First-principles data

Formula; Case; Functional; Remark; Relative Gibbs energy of the pre-reactive complex (25 °C, separated reactants as zero) [kJ/mol]
aqueous-phase scission of the silicon–oxygen bond in Si(OSiH3)3-OH (a molecular model for SiO2) by the H2F3⁻ ion; microsolvated by 3 extra waters, 1 mol/L etchant, associative route; PBE0-D3(BJ)/SMD//B3LYP-D4; this method missed its lab check; 25.7